Computed values

Within DFT-r2SCAN, CsPu(AsO4)2 (space group P-3) is found to have a shortest As–O distance of 1.63 Å, a shortest Pu–O distance of 2.13 Å and a shortest Cs–O distance of 3.24 Å.